Calculated properties

With binary-encounter-Bethe (BEB) theory on Hartree-Fock orbitals with an ωB97M-V threshold, we obtain for gaseous BMe2(NH3) (name: amminedimethylboron) (remark: this method missed its lab check) a σ_max (total electron-impact ionization) of 12.3 Å². With r2SCAN meta-GGA, we obtain for an O vacancy near the interface of SiO2 on Si(001) (model 3) (0.9 Å into the Si from interface 1, total charge 0, reaction: among the atoms of Si-Si + NH3, a step that breaks N-H and forms Si-H) (remark: one path at one site in one model; a more direct path may be much lower; only H's modes are counted; not checked against measurements) a ZPE correction to the forward barrier (H) of -0.195 eV, a ZPE correction to the forward barrier (D) of -0.138 eV, a zero-point energy correction to the reverse barrier for hydrogen of -0.067 eV, a ZPE correction to the reverse activation energy (D) of -0.047 eV, a ΔE_ZPE (reaction, H) of -0.128 eV and a ZPE correction to the reaction energy (D) of -0.091 eV. With LC-ωPBE-D3(BJ)/SMD//B3LYP-D4, we obtain for the acid-hydrolytic rupture of the Si–N linkage of Si(NH2)3-NH2 (a molecular model of silicon nitride) by H3O⁺ in aqueous media (no extra explicit H2O, [etchant] = 1 M, associative mechanism) (remark: this method missed its lab check; with so few waters the barrier may be far off; ωB97M-V's Si-N barriers are far below those from measured etch rates) a largest free energy barrier at 25 °C measured from the reactants or any preceding minimum of 59.7 kJ/mol and a lg(k/s⁻¹) per bond from Eyring theory at 25 °C and c(etchant) = 1 mol/L of 2.3. Calculations on the recoil ejection of O from the surface of initially bare Al(110), then modified (added O: 6.7 per nm²) (kick along the outward normal to the O atom, which has 2 O-Al bonds to the surface and is outermost, 0.90 nm² cell at 0 K) with r2SCAN molecular dynamics (remark: this method missed its lab check on differences between elements' cohesive energies) yield a recoil energy at the ejection threshold of 10.3 eV and a ratio of threshold recoil energy to frozen-atom removal energy of 1.19. Calculations on atomic Co on a single ZrS2 sheet (1T polytype, isolated adatom) with transition-state theory on r2SCAN+rVV10 (remark: this method missed its lab check on barriers; may depend on the cell and k-mesh; assumes that the spin changes freely along the path) yield a hopping rate per path in the easiest direction at 25 °C of 0.0099 s⁻¹, a hopping rate per path in the easiest direction at 100 °C of 9.0 s⁻¹, a hopping rate per path in the easiest direction at 250 °C of 21000 s⁻¹ and a hopping rate per path in the easiest direction at 400 °C of 1.6e+06 s⁻¹. With r2SCAN on r2SCAN+rVV10 geometries, we obtain for Re-substituted 2H-MoS2 (P63/mmc, 2% of Mo replaced, N_Re = 3.7×10²⁰ cm⁻³) (bulk layered structure, periodically repeated neutral impurities, r2SCAN+rVV10 lattice of the pure host, spin-orbit coupling not included) (remark: the same calculation in HSE06 missed its lab check) a c-axis electron conductivity mass of the pristine host under equivalent rigid-band n-type doping of 0.757 mₑ and a m_opt,⊥c (undoped host, RBA, matched electron concentration) of 0.662 mₑ. Calculations on the 24 In atoms in amorphous In-Zn-O with In:Zn = 1:2 (no defects, quench #7) with r2SCAN with semicore states (remark: such values missed their lab check, which had only other elements; a learned potential made the glass) yield a mean absolute ¹¹⁵In NQCC (C_Q) over all In nuclei of 208 MHz, a mean indium-115 quadrupolar coupling magnitude C_Q for the 8 atoms with 5 oxygen nearest neighbours of 211 MHz and a mean indium-115 quadrupolar coupling magnitude C_Q for the 16 atoms with 6 oxygen nearest neighbours of 206 MHz. Calculations on an interstitial O atom near the interface of Al2SiO5 with GaN(0001) (0.4 Å into the amorphous Al2SiO5 from interface 2, the N face, (000-1), of GaN against Al2SiO5, bonded to 1 H + 1 N at charge 0, bonded to 2 Al at charge -2, Fermi level at the VBM of GaN, against O2 molecules) with r2SCAN meta-GGA (remark: one site in one model; includes a wider rearrangement of the stack; the defect moves or rebonds away from this site; not checked against measurements) yield a formation energy, charge state -1 of 0.19 eV. Calculations on Ti on Ga's site next to a vacancy of O in beta-Ga2O3 in C2/m (on the Ga site with 6 O neighbours at a mean 2.00 Å and the O site with 4 Ga neighbours at a mean 2.01 Å, net spin 0 μB at charge +3 and 1 μB at charge +2) with r2SCAN meta-GGA (remark: one charge is never the lowest (negative U); the pair isn't bound at some charges) yield a generalised configuration coordinate offset ΔQ between the +3 and +2 charge states of 1.60 amu^½ Å and a largest atomic displacement between the +3 and +2 charge states of 0.12 Å. With optB86b-vdW on r2SCAN geometries, we obtain for La migration by the vacancy mechanism in IrAl in Pm-3m (on Al's site, paired with a vacancy of Al) (remark: not checked against measurements; an upper bound; activation energies built on it missed their lab check) an Em (3D) of 1.97 eV and an energy of the highest solute–vacancy exchange transition state above the lowest-energy solute–vacancy pair of 0.35 eV. Calculations on Er_Ti in cubic SrTiO3 (Δμi = 0 for all elements, relative to the elemental phases) with r2SCAN with HSE06 band edges (remark: the guest's 4f shell is frozen; not checked against measurements) yield a formation energy ΔEf with the Fermi level at the center of the bandgap of 2.09 eV and an energetically most favorable charge state, Fermi level halfway between VBM and CBM of -1 e. Calculations on Cd migration by the interstitial mechanism in TaN in P-62m with r2SCAN meta-GGA (remark: not checked against measurements; may not be converged with the cell's size) yield a formation energy of the highest transition state for Cd migration, referenced to bulk Cd of 14.39 eV. Calculations on Sc_Al in corundum (Al2O3) (most favourable atomic arrangement for each defect charge) with r2SCAN meta-GGA (remark: the supercell may bias an open shell's anisotropy; not checked against measurements) yield a gradient of formation energy against tensile biaxial strain, (001) plane, charge -1, p-type limit (EF at VBM) of -432 meV/%, a strain sensitivity of the defect formation energy under [100] uniaxial tensile stress, signed minimum over orientations (q = -1, Fermi level at VBM) of -152 meV/% and a strain coefficient of the formation energy (tension positive) for uniaxial loading along [100] with free lateral relaxation, most positive over orientations, charge -1, Fermi level at EV of -152 meV/%. With harmonic transition-state theory on rev-vdW-DF2, we obtain for Hf(HF)NF2* → HfNF2* + HF* on Hf/N-terminated HfN(100) (remark: this method missed its lab check on barriers; a reactant or product has no intact minimum) a base-10 logarithm of the forward reaction rate constant in s⁻¹ at 200 °C of 6.7, a base-10 logarithm of the forward reaction rate constant in s⁻¹ at 300 °C of 7.8 and a base-10 logarithm of the forward reaction rate constant in s⁻¹ at 400 °C of 8.5. Calculations on the gas-phase protolysis Ti(NH2)Cl3 + NH3 → Ti(NH2)2Cl2 + HCl with ωB97M-V//ωB97X-D3(BJ) yield an Eckart transmission coefficient for the highest-energy transition state at 100 °C of 1, an Eckart transmission coefficient for the highest-energy transition state at 200 °C of 1, an Eckart transmission coefficient for the highest-energy transition state at 300 °C of 1 and an Eckart transmission coefficient for the highest-energy transition state at 400 °C of 1. With HSE06 hybrid DFT, we obtain for Sn_La in cubic La2O3 in Ia-3, cubic (8a site, CN = 6 (O), d_avg = 2.45 Å) (remark: this method missed its lab check) a maximum stable charge state of 1 e and a minimum stable charge q_min of -3 e. With PBEsol on r2SCAN geometries, we obtain for Ir diffusing by the vacancy mechanism in WSi2 in I4/mmm, tetragonal (substitutional on the W site, paired with V_W) (remark: not checked against measurements; an upper bound; activation energies built on it missed their lab check) a migration barrier within the (001) plane of 6.64 eV, an upper bound on the barrier to 3D long-range migration, Em of 8.91 eV and an energy of the highest solute–vacancy exchange transition state above the lowest-energy solute–vacancy pair of 4.21 eV. With r2SCAN with HSE06 band edges, we obtain for Sn_Si in Si2CN4 in Aea2, orthorhombic (Δμ_Sn = 0 eV, Δμ_Si = -2.98 eV, relative to the elemental phases) (remark: the host itself is unstable; the chemical potentials are unsure; not converged with the cell's size; not checked against measurements) an E_f(q = 0, EF = E_VBM) of 1.11 eV, an E_f(q = -1, EF = E_VBM) of 4.83 eV, an E_f(q = -2, EF = E_VBM) of 8.41 eV and a formation energy ΔEf with the Fermi level at the center of the bandgap of 1.11 eV. Calculations on a Si vacancy near the relaxed Si0.5Ge0.5(001)/SiO2 interface (4.9 Å deep on the Si0.5Ge0.5 side of interface 2, 2 Ge + 2 Si nearest neighbours, EF = E_VBM(Si0.5Ge0.5), referenced to elemental Si) with r2SCAN meta-GGA (remark: one site in one model; the defect moves or rebonds away from this site; its rebonding leaves an atom further out short of a bond; not checked against measurements) yield a formation energy, charge state -2 of 2.77 eV. With optB88-vdW//rev-vdW-DF2, we obtain for SiH2Cl2(a) → SiHCl2(a) + H(a) on Si-terminated Mo3Si(110) predosed to a coverage of 14.8 F atoms/nm² (1.35 nm² of surface per periodic cell) (remark: not checked against measurements; the surface itself rearranges; the layer rearranges into a lower form than its reference; it may split as it lands; the layer rearranges into a higher form than its reference, and a lower one may exist; the layer has a lower arrangement that the search missed; may include a further rebuilding of the surface) an energy of reaction with all species adsorbed separately of -0.05 eV. With HSE06 hybrid DFT, we obtain for Al substituting for Hf near the a-HfO2/a-Al2O3 interface (5.5 Å into the amorphous HfO2 from interface 2, at a site bonded to 6 O, Fermi level at the VBM of amorphous HfO2, against fcc Al and hcp Hf) (remark: one site in one model; a hybrid's energy for a metal is a doubtful reference; not checked against measurements) a formation energy, charge state +1 of 2.96 eV, a formation energy, charge state 0 of 4.36 eV and a formation energy, charge state -1 of 5.18 eV. With TASK, we obtain for a Si DB (N_3 back-bonds) with added S, Si3N4 on polar GaN, near-interface (Si3N4/GaN interface #2 (N-polar, (000-1)), 1.0 Å on the amorphous Si3N4 side) (remark: one site in one model; shallow levels aren't counted; a lower structure may be missing; the passivant also bonds to other atoms; its rebonding leaves an atom further out short of a bond) a stable charge state q at EF = EV (GaN) of 1 e and a stable defect charge state at EF = EC of GaN of -1 e. With HSE06 hybrid DFT, we obtain for the (Sr_Hf + Nb_Hf) complex in m-HfO2 (charge -2, spin 1/2, about C1 symmetry, nucleus: O with 1 Hf at 1.98 Å, 1 Nb at 1.99 Å and 1 Sr at 2.43 Å, 1.99 Å from the atom with the most spin) a ¹⁷O principal hyperfine coupling constant (smallest in magnitude) of -7.10 MHz, a principal component of A(¹⁷O) with the second-largest magnitude of 8.21 MHz, a principal component of A(¹⁷O) with the largest absolute value of 10.2 MHz and a core-polarization contribution to the ¹⁷O isotropic hyperfine coupling constant of 2.22 MHz. With HSE06 hybrid DFT, we obtain for the Si-for-C substitution in the near-interface region of the SiO2/4H-SiC(11-20) stack (4H-SiC region, 2.0 Å from interface no. 1, 4 Si in the site's first coordination shell) (remark: one site in one model; one charge is only metastable; includes a wider rearrangement of the stack; this method missed its lab check) a vertical -2 → -1 trap level referenced to the VBM of 4H-SiC of 2.84 eV, a reorganization energy in the final charge state, q = -2 → -1 of 0.61 eV and a mass-weighted structural difference between the equilibrium geometries in charge states -1 and -2 of 1.8 amu^½ Å. Calculations on Ti_i in amorphous AlN (+3 charge state, Fermi level at the middle of the gap, averaged over supercells using the most stable site in each) with r2SCAN meta-GGA (remark: not checked against measurements; a learned potential made the glass; charge or spin leaves the guest in some cells) yield an incorporation energy with respect to bulk Ti of 1.12 eV and a solution energy relative to a free Ti atom of -3.52 eV. Calculations on MoF5 adsorbed on Si-terminated tetragonal MoSi2(112) precovered with 3.2 N(CH3)2 per nm² (1.24 nm² cell) with rev-vdW-DF2 (remark: an adsorbed state may be short-lived; it may split as it lands) yield a minimum Mo-Mo bond length between adsorbate and surface of 2.80 Å, a d_min(Mo–Si), adsorbate Mo to surface Si of 2.87 Å, a d_min(F–Si), adsorbate F to surface Si of 1.75 Å and a length of the longest Mo-F bond within the adsorbed species of 2.26 Å. Calculations on Bi_Mg in sellaite (MgF2) with G0W0 from r2SCAN + r2SCAN relaxation energies (remark: spin-orbit coupling matters here, and is left out; an unsure finite-size correction; the carriers may be the host's own; a charge may not be stable; the host's gap may be too narrow; not converged with the cell's size; not checked against measurements) yield a (+1/+2) thermodynamic transition level above the valence band edge of 1.47 eV. With HSE06 (partly with r2SCAN force constants) + T-matrix and Boltzmann transport, we obtain for Na_In in bixbyite In2O3 (In(C2) site, q = -2, without phonon-carrier scattering, n_def = 1e20 cm⁻³) (remark: the same calculation in r2SCAN missed its lab check on dopants that give free carriers; the defect's scattering is probably a little low; the change in the bonds probably reaches beyond the atoms calculated) an average phonon-defect scattering rate at 0.5 THz due to force-constant changes only of 0.017 ns⁻¹, an average phonon-defect scattering rate at 1 THz due to force-constant changes only of 0.29 ns⁻¹, an average phonon-defect scattering rate at 1.5 THz due to force-constant changes only of 1.8 ns⁻¹, an average phonon-defect scattering rate at 2 THz due to force-constant changes only of 13 ns⁻¹, an average phonon-defect scattering rate at 3 THz due to force-constant changes only of 67 ns⁻¹ and an average phonon-defect scattering rate at 4 THz due to force-constant changes only of 78 ns⁻¹. Calculations on the aqueous oxidation of the Ge-Si bond of GeH3-SiH3 (a cluster model of SiGe) by H2O2 with NH3 (3 further explicit waters, etchant at 1 mol/L, its parts already together, multistep oxidation) with ωB97M-V/C-PCM//B3LYP-D4 (remark: this method missed its lab check; ωB97M-V's barriers for Ge and SiGe are far above those from measured etch rates) yield a largest free energy barrier at 25 °C measured from the reactants or any preceding minimum of 83.9 kJ/mol and a base-10 logarithm of the per-bond Eyring rate in s⁻¹ at 25 °C and a pre-associated etchant concentration of 1 mol L⁻¹ of -1.9. With r2SCAN+rVV10 with HSE06 band edges, we obtain for Cl_Se in ordered Mg0.5Zn0.5Se in P-4m2, tetragonal (ordered compound, μi set to the pure elements) (remark: not checked against measurements) a formation energy ΔEf with the Fermi level at the center of the bandgap of -0.59 eV and an energetically most favorable charge state, Fermi level halfway between VBM and CBM of 1 e. With HISS, we obtain for oxygen vacancy in amorphous tin–zinc oxide (Sn:Zn atomic ratio 1:1) (remark: a learned potential made the glass; leaves out levels buried in the valence band; some of its traps are shallow in r2SCAN, and may ionise in a larger cell) a standard deviation over sites of the occupied Kohn-Sham defect level, charge 0 of 0.57 eV. With optB88-vdW//rev-vdW-DF2, we obtain for TaCl5 adsorbed on Al-terminated Al3Ta(110) precovered with 7.2 CH3 per nm² (1.4 nm² cell) (remark: the layer has a lower arrangement that the search missed; a rough estimate, and no saddle; the path's top lies elsewhere) an energy barrier for the molecule to penetrate the adlayer, relative to the gas phase of 1.61 eV.